Simulation summary

Crystal	Space group	Case	Functional	Result
Zr4As5P3	Pm, #6	-	DFT-PBEsol	density 6.494 g/cm³; mean distance to the nearest neighbour 2.656 Å; lattice constant a 6.649 Å; lattice constant b 3.600 Å; lattice constant c 8.893 Å; β of the conventional cell 90.08 °
Cu2Zn	Cmcm	(001) surface, 9.2 Å film	DFT-PBEsol	surface energy 1.6 J/m²